{"formula": "Ru-on-Al point defect in the 52.2° asymmetric (3 -4 0)//(2 -11 10) Σ75 grain boundary of RuAl (CsCl structure)", "case": "antisite coverage 5.99 atoms/nm², most stable arrangement identified", "xc": "r²SCAN", "remark": "not checked against measurements", "mean segregation energy E_seg per antisite atom referenced to a substitutional site in bulk RuAl (negative = favorable) [eV]": -0.48}
{"formula": "Si(001)/Si4O5N2 interface", "case": "Si dangling bond (backed by three Si, a model of the Pb1 centre) near the interface, 1.0 Å into the Si from interface 2, total charge +1, reaction: Si-H + H in a bond of the channel → bare Si + H2", "xc": "r²SCAN", "remark": "one path at one site in one model; the H2 is bound to the site; the same calculation in HSE06 missed its lab check", "transition-state energy relative to the isolated neutral dangling bond, gas-phase H2 and a hole at the Si valence-band maximum [eV]": 0.71, "energy of the final state with respect to the bare neutral dangling bond, a free H2 molecule and a hole at the silicon valence band maximum [eV]": 0.29}
{"formula": "gas-phase reaction In(tBu)Cl2 → InHCl2 + Me2C=CH2", "xc": "ωB97M(2)//PBE0-D3(BJ)", "remark": "not checked against measurements", "heat of reaction at 298 K (ΔH, negative if exothermic) [kJ mol⁻¹]": 91.5}
{"formula": "gas-phase dissociation Ti(SiH3)(OMe)3 → Ti(OMe)3 + SiH3", "xc": "ωB97M-V//ωB97X-D3(BJ)", "remark": "not checked against measurements", "bond dissociation energy at 0 K [eV]": 1.97}
{"formula": "Ne + Mn system (two neutral atoms in free space)", "case": "lowest electronic state found, classical scattering, repulsive part of the potential, vs. center-of-mass energy", "xc": "scalar-relativistic r2SCAN", "remark": "not checked against measurements", "elastic momentum-transfer cross section Qm at 100 eV [Å²]": 2.58, "elastic momentum-transfer cross section Qm at 300 eV [Å²]": 1.38, "elastic momentum-transfer cross section Qm at 1000 eV [Å²]": 0.657, "elastic momentum-transfer cross section Qm at 3000 eV [Å²]": 0.296}
{"formula": "diamond cubic Si", "sg": "Fd-3m", "case": "interstitial Pt", "xc": "r2SCAN with HSE06 band edges", "remark": "a lower state may be missing; a further charge may be stable", "single stable charge state of the dopant [e]": 0.00}
{"formula": "InBr⁻ + Br dissociation channel of electron attachment to an isolated InBr2 molecule", "xc": "ωB97M-V//ωB97X-D3(BJ)", "remark": "not checked against measurements", "thermochemical threshold at 0 K [eV]": 0.85}
{"formula": "HF/NH-terminated TiN(111), NH filling the next N layer", "case": "molecularly adsorbed at 1.08 per nm²", "xc": "RPA@PBEsol//r2SCAN+rVV10", "remark": "not checked against measurements; an idealized termination", "adsorption energy E_ads (negative = exothermic) [eV]": -0.33}
{"formula": "4H-SiC", "case": "Co_{Si} defect, 4H polytype, charge -1, spin 2, on the hexagonal site of Si, about Cs symmetry, nucleus: Si with 4 C at 1.85 to 1.90 Å, 3.07 Å from the atom with the most spin, mean of 3 alike", "xc": "PBEsol on HSE06 geometries", "remark": "the ground state is unsure; not a gapped ground state in this method", "net unpaired spin inside the atomic Voronoi polyhedron [electrons]": 0.029}
{"formula": "GaN", "sg": "#186", "case": "wurtzite phase, under pure shear stress on the (11-22) plane in the [-1-123] direction", "xc": "r²SCAN", "lowest phonon frequency at 24.5% shear strain (small-supercell wavevectors, translational modes excluded, negative if imaginary) [THz]": 2.15}
{"formula": "GaAs", "case": "N_{As} defect, electrically neutral, 1x10^20 defects/cc", "xc": "r2SCAN + T-matrix and Boltzmann transport", "remark": "this method missed its lab check", "κL (300 K, boundary MFP 20 nm) [W/m-K]": 5.74, "κL (300 K, boundary MFP 100 nm) [W/m-K]": 11.9, "κL (300 K, boundary MFP 1000 nm) [W/m-K]": 22.1}
{"formula": "oxidative addition MoCl4(g) + H2(g) → MoH2Cl4(g)", "xc": "transition-state theory with Eckart tunneling on ωB97M-V//ωB97X-D3(BJ)", "remark": "this method missed its lab check on rates; part of the path wasn't followed, so the barrier may be higher; needs a change of spin, so may be far slower; may be far slower at low pressure", "log₁₀ reaction probability per collision (100 °C, singlet surface, high-pressure limit)": -33.8, "log₁₀ reaction probability per collision (200 °C, singlet surface, high-pressure limit)": -27.4, "log₁₀ reaction probability per collision (300 °C, singlet surface, high-pressure limit)": -23.2, "log₁₀ reaction probability per collision (400 °C, singlet surface, high-pressure limit)": -20.2}
{"formula": "capture of a free electron by vapor-phase Co(CO)2(NO)(PH3) with dissociation to Co(CO)2(NO)⁻ + PH3", "xc": "r2SCAN-D4//ωB97X-D3(BJ)", "remark": "not checked against measurements", "thermochemical threshold at 0 K [eV]": -0.47}
{"formula": "clean anatase TiO2(101) surface", "case": "ordered monolayer of the amine C6H7N (R-NH2 → RNH2*, R = phenyl), packing density 2.58 molecules/nm², 1 per supercell", "xc": "r2SCAN+rVV10 on rev-vdW-DF2 geometries", "remark": "not checked against measurements", "reaction energy per molecule relative to the uncoated surface and gas-phase molecules (negative = favorable) [eV]": -1.53}
{"formula": "decomposition of adsorbed SiIN(C(CH3)(NCH3))(CH3) to adsorbed SiN(C(CH3)(NCH3))(CH3) and an adsorbed iodine atom on the silicon-terminated (111) surface of CoSi2", "xc": "harmonic transition-state theory on r2SCAN+rVV10//rev-vdW-DF2", "remark": "the same calculation in rev-vdW-DF2 missed its lab check on barriers", "log10 of the forward rate constant in s⁻¹ at 200 °C": 5.3, "log10 of the forward rate constant in s⁻¹ at 300 °C": 6.7, "log10 of the forward rate constant in s⁻¹ at 400 °C": 7.6, "log10 of the reverse rate constant in s⁻¹ at 300 °C, per site at unit coverages": 0.8}
{"formula": "Mn solute at the Σ5 (310)[001] STGB in bcc Mo", "case": "Mo-site substitution, solute areal density 3.19 nm⁻²", "xc": "r2SCAN + Landauer transport", "remark": "this method missed its lab check on pure metals' clean boundaries; the functionals differ widely on the added resistance; what a magnetic solute adds depends strongly on the functional; the functionals differ on the solute's moment; may not be converged", "solute contribution to the specific grain boundary resistance [fΩ m²]": 0.151, "area-normalized resistance [fΩ m²]": 0.819, "⟨R⟩, average electron reflection probability [%]": 50.2, "G/A (Landauer) [×10¹⁵ S/m²]": 0.6122}
{"formula": "gas-phase reaction Ni(CO)3(NCMe) → Ni(CO)3 + MeCN", "case": "NCMe: acetonitrile", "xc": "ωB97M-V//PBE0-D3(BJ)", "remark": "this method missed its lab check; unsure, as CCSD(T) disagrees", "bond dissociation enthalpy, ΔH_298 [kJ mol⁻¹]": 48.5, "free energy change ΔG for the reaction at 298 K, 1 bar [kJ mol⁻¹]": 8, "free energy change ΔG for the reaction at 500 K, 1 bar [kJ mol⁻¹]": -22, "free energy change ΔG for the reaction at 700 K, 1 bar [kJ mol⁻¹]": -52}
{"formula": "aqueous [ReO4]⁻", "case": "tetrahedral, singlet", "xc": "B3LYP-D4/C-PCM with 12 explicit outer waters", "⟨r(Re–O_oxo)⟩ [Å]": 1.738, "average number of hydrogen bonds donated to outer-sphere water molecules": 0.0, "average number of solute–outer water hydrogen bonds with the solute as acceptor": 4.7}
{"formula": "AlFI2* ⟶ AlI2* + F* at the Al-terminated (110) facet of γ-phase TiAl", "xc": "rev-vdW-DF2", "aluminum-fluorine distance in the activated complex (bond being broken) [Å]": 3.20, "ν_imag of the transition state (magnitude, slab frozen) [cm^-1]": 106, "transition-state net Bader charge of the adsorbate [e]": -1.66, "change in forward activation energy on including zero-point energy [eV]": -0.02}
{"formula": "methylated amorphous SiO2 with 2.8 × 10¹⁴ Si-CH3/cm² and 1.4 × 10¹⁴ OH/cm² (SiOCH model)", "case": "reaction O-H* + Ru(tmm)(CO)3 → O-Ru(CO)3(tmm·H)* (Ru(tmm)(CO)3 = tricarbonyl(trimethylenemethane)ruthenium) at a full inhibitor layer of HCOOH (bound by HCOOH + OH* → CHO2* + H2O; 1.4 per nm²), less one molecule per cell,, 1.45 nm² supercell, gas pressure 10 Pa", "xc": "transition-state theory on HSE06-D3(BJ)//r2SCAN+rVV10", "remark": "not checked against measurements; one patch of a glass that a learned potential made; the slab may have a lower form; with estimated vibrations", "common logarithm of the forward reaction rate coefficient (per second, from the adsorbed state) at 250 °C": -13.1}
{"formula": "the gas-phase dissociative ionization e⁻ + Ti(NEt2) → Ti⁺ + NEt2 + 2 e⁻", "xc": "B2GP-PLYP-D3(BJ)//ωB97X-D3(BJ)", "remark": "not checked against measurements; a ground state's spin is unsure; an electronic state is unsure", "thermochemical threshold at 0 K [eV]": 9.55}
{"formula": "clean Cu(111) compared with amorphous HfO2 with an OH density of 6.7 nm⁻²", "case": "initial uptake of (cyclopentadienyl)tris(dimethylamido)hafnium after the inhibitor (dimethylamino)trimethylsilane (100 Pa; a full layer wherever it stays), precursor gas at 10 Pa", "xc": "transition-state theory on r2SCAN+rVV10 (no better than guessing on published processes)", "remark": "this method missed its lab check on sticking probabilities; first steps on ideal surfaces, not a film's selectivity; one patch of a glass that a learned potential made; this approach missed its lab check on selectivity; uptake on Cu(111) may be too high; uptake on HfO2 is rough", "log10 of the uptake rate ratio of Cu(111) to HfO2 at 150 °C": 26.0, "log10 of the uptake rate ratio of Cu(111) to HfO2 at 250 °C": 23.0}
{"formula": "alpha-Zr5Si4", "xc": "rev-vdW-DF2", "harmonic formation enthalpy at 298 K [eV/atom]": -0.908}
{"formula": "EtSH adsorbed on bare β-Si3N4(0001)", "case": "molecularly adsorbed at 0.67 per nm²", "xc": "r2SCAN+rVV10", "remark": "the surface is metastable, as it has a lower form; at best metastable, as a reacted form is lower in r2SCAN+rVV10", "slab deformation energy [eV]": 0.32, "deformation energy of the adsorbate [eV]": 0.08, "interaction energy of the strained adsorbate and surface in the distortion/interaction analysis [eV]": -2.36, "E_ads,nl (nonlocal dispersion part of the adsorption energy) [eV]": -0.30}